{"formula": "CuPS", "sg": "Imm2", "xc": "HSEsol", "volume [Å³ per atom]": 17}
{"formula": "copper cobalt tin selenide (Cu2CoSnSe4)", "sg": "I-42m", "xc": "DFT-PBE", "formation energy [eV per atom]": -0.2}
{"formula": "MnFeSiO4", "sg": "Cmc21", "xc": "DFT-HSE06", "calculated least direct gap [eV]": 2.10, "density [g/cm³]": 4.56, "observed": "MnFeSiO4 (olivine, Pnma): density 4.249 g/cm³ (298 K, X-ray diffraction)"}
{"formula": "Hf2MnIr", "sg": "P4/mmm", "xc": "DFT-r2SCAN", "calculated band gap [eV]": 0.0}
{"formula": "CaPt4Bi", "sg": "F-43m", "xc": "DFT-r2SCAN", "formation energy [eV per atom]": -0.6}
{"formula": "Ta10Ni3Ge3", "sg": "Fmm2", "xc": "DFT-r2SCAN", "density [g/cm³]": 14.43, "energy above competing phases [meV/atom]": 26, "cohesive energy [eV/atom]": 6.90, "states at Fermi level [per eV per atom]": 0.56}
{"formula": "TaSF2", "sg": "P4/mmm", "xc": "DFT-PBE", "net magnetic moment [μB per atom]": 0.0}
{"formula": "TiMoOs2", "sg": "Fm-3m", "xc": "DFT-r2SCAN", "volume [Å³ per atom]": 15}
{"formula": "ErNi2Ge2", "sg": "I4/mmm", "xc": "DFT-PBE", "formation energy [eV per atom]": -0.7}
{"formula": "CaNi3Si2", "sg": "P6/mmm", "xc": "DFT-r2SCAN", "net magnetic moment [μB per atom]": 0.0}
{"formula": "Na2UTiO6", "sg": "R-3", "xc": "DFT-r2SCAN", "formation energy [eV per atom]": -2.9}
{"formula": "Mn2PdAu2", "sg": "I4/mmm", "xc": "DFT-r2SCAN", "formation energy [eV per atom]": -0.4}
{"formula": "KGdPd6", "sg": "Fm-3m", "xc": "DFT-r2SCAN", "remark": "the magnetic order is undecided", "largest atomic moment [μB]": 7.02, "magnetisation [T]": 0.00, "size of the spin polarisation at Fermi level [%]": 0.0, "lead of parallel spins over the best other order [meV per magnetic atom]": -1}
{"formula": "Th2O3F2", "sg": "Cmmm", "xc": "DFT-r2SCAN", "formation energy [eV per atom]": -4.2}
{"formula": "Zr5Os3C", "sg": "P4/mmm", "xc": "DFT-r2SCAN", "net magnetic moment [μB per atom]": 0.0}
{"formula": "RbCoO2", "sg": "Cmce", "xc": "DFT-r2SCAN", "spin polarisation of a current along its best direction [%]": 0.0, "largest altermagnetic splitting [eV]": 0.00, "mean altermagnetic splitting [eV]": 0.000, "lead of the best altermagnetic order over the best other [meV per magnetic atom]": -0.2}
{"formula": "SmCd2Ga2", "sg": "Imma", "xc": "DFT-r2SCAN", "formation energy [eV per atom]": -0.4}
{"formula": "Tm3Lu3AuBi2", "sg": "P-62m", "xc": "DFT-r2SCAN", "remark": "4f moments left out", "net magnetic moment [μB per atom]": 0.5}
{"formula": "Sc2(SO3)(SO4)2", "sg": "P-1", "xc": "evGW0", "calculated band gap [eV]": 8.0}
{"formula": "rhodium triphosphide (RhP3)", "sg": "Im-3", "xc": "DFT-r2SCAN", "volume [Å³ per atom]": 16}
{"formula": "LaYbAs", "sg": "P4/nmm", "xc": "r²SCAN+rVV10", "volume [Å³ per atom]": 27}
{"formula": "Li5AuO4", "sg": "C2/m", "xc": "DFT-PBE", "formation energy [eV per atom]": -1.5}
{"formula": "(H2SO4)(N3S4)(HSO4)", "sg": "P1", "xc": "r²SCAN+D4", "volume [Å³ per atom]": 14}
{"formula": "sodium hexachloroniobate (NaNbCl6)", "sg": "P312", "xc": "r²SCAN+rVV10", "density [g/cm³]": 2.68, "energy above competing phases [meV/atom]": 20, "cohesive energy [eV/atom]": 3.68}